Task: estimate the r2SCAN-D4//ωB97X-D3(BJ) result for the gas-phase dissociative electron attachment e⁻ + BMe2(OMe) → BMe2 + OCH3⁻ (remark: not checked against measurements).
Answer: thermochemical onset at 0 K 4.09 eV

Task: estimate the RPBE result for a single Bi atom adsorbed on Co(0001) (remark: the same calculation in r2SCAN+rVV10 missed its lab check on metal adatoms).
Answer: energy change on adsorbing an isolated atom on the surface (negative if bound) -2.969 eV